Calculated properties

Task: estimate the r2SCAN result for titanium diantimonide (TiSb2) (#12).
Answer: titanium electric field gradient (V_zz) -2.12 ×10²¹ V/m², EFG asymmetry parameter η at the Ti site 0.15, abs(C_Q) for Ti 12.7 MHz and position of the highest-frequency peak in the titanium NQR spectrum 2.71 MHz

Task: estimate the r²SCAN+rVV10 result for Hg3GeO2F6 (#164).
Answer: germanium electric field gradient (V_zz) 0.60 ×10²¹ V/m², EFG asymmetry parameter η at the Ge site 0.00, abs(C_Q) for Ge 2.83 MHz, position of the highest-frequency peak in the germanium NQR spectrum 0.471 MHz, oxygen electric field gradient (V_zz) -10.7 ×10²¹ V/m² and EFG asymmetry parameter η at the O site 0.00

Q: What does r2SCAN give for ScTi2ZnC (#123)?
A: The carbon electric field gradient (V_zz) is 0.59 ×10²¹ V/m² and the EFG asymmetry parameter η at the C site is 0.00.

Q: What does r²SCAN+rVV10 give for TlBaBiBr6 (#163)?
A: The bismuth electric field gradient (V_zz) is 1.11 ×10²¹ V/m², the EFG asymmetry parameter η at the Bi site is 0.00, the abs(C_Q) for Bi is 11.4 MHz, the position of the highest-frequency peak in the bismuth NQR spectrum is 1.89 MHz, the bromine electric field gradient (V_zz) is 21.3 ×10²¹ V/m² and the EFG asymmetry parameter η at the Br site is 0.42.

Q: What does r2SCAN give for MgTa2N4 (#63)?
A: The magnesium electric field gradient (V_zz) is 1.93 ×10²¹ V/m², the EFG asymmetry parameter η at the Mg site is 0.26, the abs(C_Q) for Mg is 9.30 MHz, the position of the highest-frequency peak in the magnesium NQR spectrum is 2.75 MHz, the tantalum electric field gradient (V_zz) is -9.45 ×10²¹ V/m² and the EFG asymmetry parameter η at the Ta site is 0.66.

Task: estimate the r2SCAN result for Ce3MnGaS7 (#173).
Answer: manganese electric field gradient (V_zz) -0.51 ×10²¹ V/m², EFG asymmetry parameter η at the Mn site 0.00, abs(C_Q) for Mn 4.06 MHz, position of the highest-frequency peak in the manganese NQR spectrum 1.22 MHz, gallium electric field gradient (V_zz) -0.78 ×10²¹ V/m² and EFG asymmetry parameter η at the Ga site 0.00

Q: What does r2SCAN give for Hf3Mn2Fe7 (R-3m)?
A: The manganese electric field gradient (V_zz) is -5.20 ×10²¹ V/m², the EFG asymmetry parameter η at the Mn site is 0.00, the abs(C_Q) for Mn is 41.5 MHz and the position of the highest-frequency peak in the manganese NQR spectrum is 12.4 MHz.

Task: estimate the r²SCAN+U result for BaFe2CmO5 (P4/mmm).
Answer: barium electric field gradient (V_zz) 7.79 ×10²¹ V/m², EFG asymmetry parameter η at the Ba site 0.05, abs(C_Q) for Ba 44.4 MHz, position of the highest-frequency peak in the barium NQR spectrum 22.2 MHz, iron electric field gradient (V_zz) -1.27 ×10²¹ V/m² and EFG asymmetry parameter η at the Fe site 0.84